{"formula": "AlTe", "sg": "P-6m2", "xc": "r2SCAN+rVV10", "elastic constant C11 [GPa]": 76.7, "elastic constant C12 [GPa]": 21.1, "elastic constant C13 [GPa]": 8.7, "elastic constant C33 [GPa]": 27.6, "elastic constant C44 [GPa]": 8.3}
{"formula": "Y3Ni2Zn", "sg": "P4/mmm", "xc": "r2SCAN", "mean Bader basin volume V_Bader of Y [Å3]": 16.3, "mean Bader basin volume V_Bader of Ni [Å3]": 23.6, "mean Bader basin volume V_Bader of Zn [Å3]": 25.4}